{"formula": "HfPdPtAu", "sg": "F222, no. 22", "xc": "PBEsol+DMFT", "calculated band-gap energy [eV]": 0.0}